First-principles data

According to DFT (r2SCAN), MnMoFe2As4 (Pm) has a mean distance from the Mn site to its 6 nearest neighbours of 2.542 Å.

At the r2SCAN+D3(BJ) level, HfSbTe4 (C2) shows a formation energy of -0.49 eV per atom.

According to DFT (r2SCAN), palladosilicide (Pd2Si) has a density of states within about 0.2 eV of the Fermi level of 0.194 states/eV per atom.

At the PET-OMAD-S (machine-learned potential) level, CdGePAs (P1) shows a shear modulus (Hill average) of 30.11 GPa, a Young's modulus (Hill average) of 78.31 GPa, a highest zone-centre vibration of the computed cell of 359.6 cm⁻¹, an energy relative to the Cc order of 3.357 meV/atom, a Poisson's ratio (Hill average) of 0.301 and a longitudinal speed of sound in a polycrystal of 4.532 km/s.